Calculated properties

[SG4] TaTi2Si3 (space group P2/m), V_Ta⁰, 36-atom host supercell: N(E) within ~0.4 eV of EF = 0.620 states/eV per atom
[SCAN+rVV10] MgCd2SeTe2 (space group P3m1), neutral H interstitial, 36-atom cell (remark: doubtful: the moment doesn't fit the electron count, so bands are partly filled on this k-mesh): calculated width of the largest electronic gap close to EF = 0.499 eV, calculated occupied-unoccupied gap = 0.000 eV
[TM] Rb3K2CuSb2 (space group R-3m), Ra_Rb (next to 3 Cu, 4 K, 4 Rb and 3 Sb), 1 out of 12: calculated width of the largest electronic gap close to EF = 0.849 eV, calculated occupied-unoccupied gap = 0.000 eV
[HSE06] ScZr2Zn5 (space group I4/mmm), (100) surface, 6.6 Å film: workfunction = 3.99 eV
[r2SCAN] MgAuCu2 (space group I4/mmm), Pd_Au, dopant: Pd, 20%: a = 3.827 angstrom, lattice parameter c = 7.769 angstrom, doped-site bond distance d_avg, averaged over the 12 nearest neighbours = 2.696 angstrom, atomic volume change ΔΩ/Ω0 = -0.952 %
[r2SCAN+D3(BJ)-ATM] Cu2CdSiS3Se (space group Cm): me* = 0.19 m_e
[SevenNet-l3i5 (machine-learned potential)] ScZrTaO6 (space group P4_2nm): min. optical phonon freq. at Γ (imag. as negative) = 64.73 1/cm
[PBEsol] Al7P2As3Sb2 (space group R3m), Si_P (site 2 of 2), 1 out of 8: ΔE_sub = 1.61 eV